Computed values

Crystal & Space group & Case & Method & Result \\
\hline
ZnRuHf2 & P4/mmm, No. 123 & - & GGA-PBEsol & frequency of the lowest Γ-point optical mode (negative values denote imaginary frequencies) 88.78 cm-1; phonon-limited basal-plane resistivity at 300 K 26.88 μΩ·cm; ρ_ph(300 K) along c 22.23 μΩ·cm; electron-phonon coupling strength λ 0.220; electron mean free path λ (300 K) 10.04 nm \\
NaYSeTe & I212121 & -1.6% biaxial strain in the (001) plane & r²SCAN & frequency of the lowest Γ-point optical mode (negative values denote imaginary frequencies) 53.59 cm-1; relative permittivity ε_r (electronic contribution, averaged over directions) 4.740; n_∞ (orientational average) 2.177 \\
PbSrNa2Cl6 & R3, No. 146 & +3.38% shear strain between [11-20] and [1-100] & GGA-PBEsol & frequency of the lowest Γ-point optical mode (negative values denote imaginary frequencies) 60.33 cm-1; relative permittivity ε_r (electronic contribution, averaged over directions) 3.063; n_∞ (orientational average) 1.750 \\
Cu2NiMn & I4/mmm, No. 139 & on the lattice of MnPtCu2 & HSE & frequency of the lowest Γ-point optical mode (negative values denote imaginary frequencies) 137.0 cm-1 \\